With DFT (LDA), we obtain for Cs2Cd2PBi in P4mm a density of states within about 0.2 eV of the Fermi energy of 0.074 states/eV per atom, a Voigt–Reuss–Hill shear modulus of 15.55 GPa, a polycrystalline Young's modulus (Hill) of 39.59 GPa, an elastic constant C11 of 61.06 GPa, an elastic constant C12 of 13.72 GPa and an elastic constant C13 of 18.40 GPa.

With DFT (r2SCAN), we obtain for Ni2La3S6 in No. 139 (under biaxial strain of +2.4% in the (001) plane, other dimensions fixed) a density of states within about 0.4 eV of the Fermi energy of 0.483 states/eV per atom, a strain energy E_s of 15.55 meV per atom and an average in-plane stress (σ_xx + σ_yy)/2 (tensile > 0) of 4.449 GPa.